First-principles data

With HSE06, we obtain for trigonal K2FrF3 [#164] (uniaxial ε_[0001] = +2.4%, ε⊥ = 0) (remark: without LO-TO splitting) a highest phonon wavenumber at q = 0 (without LO–TO splitting) of 259 1/cm.

With rev-vdW-DF2, we obtain for tetragonal Mg2SeTe [#123] (remark: doubtful) a hole effective mass mh* harmonically averaged over directions of 0.482 m_e.

With SG4, we obtain for tetragonal Cu2Mg2Ba [#139] (-1.5% axial strain in the [001] direction) a minimum optical phonon frequency ω_min at the Γ point (imaginary modes negative) of 95.78 1/cm.

With r²SCAN+rVV10, we obtain for rhombohedral V2MoS6 [#148] (+1.6% axial strain in the [11-20] direction) a minimum optical phonon frequency ω_min at the Γ point (imaginary modes negative) of -65.90 1/cm.

With PBEsol, we obtain for trigonal Zr3Sc2N4 [#164] a formation energy per atom of -1.81 eV per atom.

Calculations on MnP-type NiSi [#62] with r²SCAN yield a DOS near EF (about ±0.4 eV) of 0.264 states/eV per atom.

With HSE06, we obtain for orthorhombic Pt2Ru [#63] a calculated Eg of 0.00 eV.

Calculations on orthorhombic MgCaSr2O4 [#65] with HLE16 (remark: doubtful) yield a me* of 0.46 m_e.

Calculations on hexagonal BaRbCO3F [#187] with HISS+SOC yield a calculated Eg of 6.62 eV.

Calculations on TlAsF6 [R-3] (+1.5% biaxial strain in the (11-20) plane) with r²SCAN yield a static dielectric constant κ of 9.8.

With HSE06, we obtain for monoclinic PtLi2K2O4 [#12] (-0.5% axial strain in the [001] direction) a minimum optical phonon frequency ω_min at the Γ point (imaginary modes negative) of 85.99 1/cm.

Calculations on rhombohedral Bi2CaSrO6 [#146] (-2.25% biaxial strain parallel to (10-10)) with r²SCAN yield an energy relative to the unstrained structure of 6.753 meV atom⁻¹ and an average in-plane stress (σxx + σyy)/2 (tensile > 0) of -3.243 GPa.

Calculations on orthorhombic In4S4TeSe [#44] with PBEsol yield a calculated Eg of 1.49 eV.

With RS-DDH, we obtain for rhombohedral F [#166] (P = 3 GPa) a calculated Eg of 9.12 eV.

With HSE06, we obtain for orthorhombic CuIrTi [#63] a minimum optical phonon frequency ω_min at the Γ point (imaginary modes negative) of 48.28 1/cm.

Calculations on cubic Tl2MoNaF6 [#225] (+2% biaxial strain parallel to (111)) with HSE06 yield a largest local spin magnetic moment μ_spin of 1.994 Bohr magnetons, an energy relative to the unstrained structure of 2.500 meV atom⁻¹ and an average in-plane stress (σxx + σyy)/2 (tensile > 0) of 1.172 GPa.